## β-Si3N4(0001) with 6.0 F and 6.0 NH per nm², surface N atom (bonded to 2 Si, and to F of the adsorbate; 2.8 Å below the adsorbate-free surface's top heavy atom) beside reacted F2 (split into F (on N) and F (on Si)), coverage 0.67 per nm²
HSE06 ΔSCF on r2SCAN+rVV10 geometries results
remark: its lab check passed, but had no case like this; other products may be lower; less sure, as electrons probably drifted into a level that the hole pulls down
core-level N 1s binding energy (from the vacuum level of the adsorbate-free surface, calibrated to one measured line): 405.17 eV
core-level N 1s binding-energy shift (relative to the substrate's own line): 2.37 eV

## a-SiO2 with OH coverage of 4.1 nm⁻², N atom (in C6H20AlN3; bonded to 2 C and Al) of reacted Al(NMe2)3 (turned into C6H20AlN3 (with H2 from the slab, on O)), coverage 0.69 per nm²
HSE06 ΔSCF on r2SCAN+rVV10 geometries results
remark: its lab check passed, but had no case like this; one small patch, and a learned potential made the glass; the surface is metastable, as it has a lower form; other products may be lower
core-level N 1s binding energy (from the vacuum level of the adsorbate-free surface, calibrated to one measured line): 403.68 eV